Computed values

| Crystal | Symmetry | System | Theory | Remark | Result |
|---|---|---|---|---|---|
| Zr5S8 | R-3m | (0001) surface, ending in half a plane of Zr over 3 S | DFT (r2SCAN) | - | workfunction 3.52 eV |
| cadmium cyanamide (CdCN₂) | R3̄m | In substitutional on Cd | r²SCAN with HSE06 band edges | - | transition level (+/-) above E_v 2.64 eV; transition level (+/-) below E_c 0.99 eV |
| Mg2GeSiN4 | Pmn21 | N vacancy, site 2a at 0 0.64 0.65 | r²SCAN with HSE06 band edges | further charges may be stable | double donor level (2+/+) above E_v 0.25 eV; double donor level (2+/+) below E_c 3.72 eV; donor level (+/0) above E_v 2.87 eV; donor level (+/0) below E_c 1.10 eV; acceptor level (0/-) above E_v 3.40 eV; acceptor level (0/-) below E_c 0.57 eV |
| Heusler Co₂MnSi | - | Ti at infinite dilution | DFT (r2SCAN) | it replaces Mn; with a chemical potential of -1.0 eV for the replaced atom | solution enthalpy referenced to the pure solute element -1.83 eV |
| Cr₆CN₂ | P3̄1m | dilute Nb substitutional on Cr | DFT (r2SCAN) | with a chemical potential of 0.0 eV for the replaced atom | solution enthalpy referenced to the pure solute element -0.30 eV |
| Y₆MoO₁₂ | R3̄ | Mo self-interstitial | hybrid DFT (HSE06) | - | transition level (6+/5+) above E_v 1.74 eV; transition level (6+/5+) below E_c 2.11 eV; triple donor level (3+/2+) above E_v 3.35 eV; triple donor level (3+/2+) below E_c 0.50 eV |
| W₁₇O₄₇(100) slab | P2/m | terminated by O over W, O, O and WO₂ | DFT (r2SCAN) | - | shift of the outer O atoms toward the vacuum, relative to the slab midplane -0.59 Å |
| magnesium indium sulfide (MgIn₂S₄) | Fd3̄m | In on the Mg site, growth conditions most conducive to defect formation | r²SCAN with HSE06 band edges | - | formation energy with the Fermi level at midgap -0.66 eV |
| ordered Sb₂Se₀.₇₅S₂.₂₅(011) slab | P1̄ | terminated by 2 S over Se | r²SCAN+rVV10 | - | shift of the outer S atoms toward the vacuum, relative to the slab midplane -0.10 Å |
| Ti₂Ir₂BiAs | Pm | C substitutional on As, 1a site at x = 0.99, y = 0, z = 0.51, growth conditions giving the lowest defect formation energy | r²SCAN with HSE06 band edges | further charges may be stable | defect formation energy of the 0 charge state for E_F at the valence band edge 5.29 eV; defect formation energy of the -1 charge state for E_F at the valence band edge 5.60 eV |
| Ba₈SrMg₂(511̄) slab | C2/m | terminated by Ba over Ba₂Mg | DFT (r2SCAN) | - | workfunction 2.52 eV |
| Ba₂Ti₂Fe₂As₄O(001) slab | I4/mmm | terminated by a half-occupied layer of Ba over As and Ti₂O | DFT (r2SCAN) | - | workfunction 1.11 eV |
| W(PO₄)F(001) slab | C2/c | terminated by O over O and W, from the bulk band edges | hybrid DFT (HSE06) | - | E_vac − E_CBM 5.84 eV |
| hexagonal gallium(II) telluride | - | vacancy on the Te sublattice | r²SCAN+rVV10 with HSE06 band edges | - | acceptor level (0/-) above E_v 0.44 eV; acceptor level (0/-) below E_c 0.45 eV; double acceptor level (-/2-) above E_v 0.69 eV; double acceptor level (-/2-) below E_c 0.20 eV |
| Cs₄Mg₃H₁₀ | Cmce | Zn substitutional on Mg, 4a site at x = 0, y = 0, z = 0, in equilibrium with the competing phases the host would decompose into | r²SCAN with HSE06 band edges | - | formation energy with the Fermi level at midgap 1.30 eV |
| Cu₂FeSiS₄(110) slab | Pmn2₁ | terminated by FeS over CuS | DFT (r2SCAN) | - | surface energy γ 0.38 J m⁻² |